Simulation summary

formula, system, theory, remark, E_seg relative to the most stable site in bulk Ru (negative if bound) [eV]
"N_i at the asymmetric 70° GB (10 -6 -4 1)/(8 -6 -2 -9), hcp Ru", "MLFF-screened site, rank 2 out of 130 counting from the most stable, areal solute concentration 0.99 atoms/nm²", GGA-PBEsol, not checked against measurements, -1.96